Calculated properties

| Formula | Symmetry | System | Functional | ρ$_{ph}$(77 K) from Ziman's resistivity formula [micro-ohm cm] |
|---|---|---|---|---|
| TcW$_{2}$Ti | Pmma | spin-orbit: if heavy | the Boltzmann equation for a metal (r2SCAN, scaled by Ziman's formula, with PBEsol's spin-orbit correction) | 0.87 |